DFT results

ScZrNS (space group R3m) by DFT-r2SCAN → interband ε2 (3 eV) 5.4, interband ε2 (5 eV) 7.6
ScVZn4 (space group F-43m) by DFT-r2SCAN → interband ε2 (3 eV) 16, interband ε2 (5 eV) 9.1